First-principles data

Task: estimate the r²SCAN result for BaLaPt2Zn2 (P-3m1) (remark: doubtful).
Answer: density of states within about 0.2 eV of the Fermi energy 0.591 states/eV per atom

Task: estimate the HSE06 result for NiAs-type PdTe ([0001] axis strained uniaxially by -2.25%).
Answer: density of states within about 0.2 eV of the Fermi energy 0.386 states/eV per atom, avg. Fermi velocity v_F 6.965 10⁵ m/s, strain energy 4.050 meV atom⁻¹ and uniaxial stress (tension positive) -2.811 GPa

Task: estimate the r2SCAN-L result for Co2ZrGe2 (I4/mmm) (biaxially strained by +1.6% in the (110) plane).
Answer: density of states within about 0.2 eV of the Fermi energy 0.615 states/eV per atom

Q: What does r2SCAN+SOC give for TaRh2 (Cmcm)?
A: The density of states within about 0.2 eV of the Fermi energy is 0.653 states/eV per atom.

Q: What does HSE06 give for InGeS (P4/nmm) (lattice parameters set to YGeS values)?
A: The density of states within about 0.2 eV of the Fermi energy is 0.276 states/eV per atom.

Q: What does LAK give for ZnScZr2 (P4mm)?
A: The density of states within about 0.2 eV of the Fermi energy is 1.046 states/eV per atom and the avg. Fermi velocity v_F is 2.013 10⁵ m/s.

Task: estimate the optB86b-vdW result for Zr4Si2CN (P-3m1) (biaxially strained by -2.25% in the (0001) plane).
Answer: density of states within about 0.2 eV of the Fermi energy 0.345 states/eV per atom, strain energy 13.45 meV atom⁻¹ and average in-plane stress (σ_xx + σ_yy)/2 (tensile > 0) -6.175 GPa

Q: What does MS-PBEl give for Y2CoPtB (P4/mmm)?
A: The density of states within about 0.2 eV of the Fermi energy is 0.642 states/eV per atom.

Q: What does r²SCAN give for YbNi4Zn (F-43m) (lattice parameters set to YbNi4Au values) (remark: doubtful)?
A: The density of states within about 0.2 eV of the Fermi energy is 0.873 states/eV per atom and the spin polarisation near the Fermi level is -58.58 %.

Q: What does WC give for CdNbPt2 (P4/mmm)?
A: The density of states within about 0.2 eV of the Fermi energy is 0.418 states/eV per atom and the avg. Fermi velocity v_F is 6.132 10⁵ m/s.

Q: What does r²SCAN give for CGe (I2_12_12_1)?
A: The density of states within about 0.2 eV of the Fermi energy is 0.023 states/eV per atom.

Q: What does LDA give for Ba3Ca (P4/mmm) (remark: doubtful: the average over energy may be far from the value at the Fermi level itself, and can even change the other way)?
A: The density of states within about 0.2 eV of the Fermi energy is 1.409 states/eV per atom.

Q: What does LDA+SOC give for Ti2Sn (P6_3/mmc) (remark: doubtful)?
A: The density of states within about 0.2 eV of the Fermi energy is 0.628 states/eV per atom.

Q: What does PBEsol give for C15 LaMg2 (Fd-3m)?
A: The density of states within about 0.2 eV of the Fermi energy is 0.951 states/eV per atom.

Task: estimate the LDA result for FePt2Ni (P4/mmm) (-1.5% uniaxial strain along [001]).
Answer: density of states within about 0.2 eV of the Fermi energy 1.024 states/eV per atom, avg. Fermi velocity v_F 2.884 10⁵ m/s, spin polarisation near the Fermi level -54.98 % and max. atomic spin moment m_s 3.058 μB

Task: estimate the LDA result for ordered ScSb0.5As0.5 (R-3m).
Answer: density of states within about 0.2 eV of the Fermi energy 0.197 states/eV per atom and avg. Fermi velocity v_F 6.744 10⁵ m/s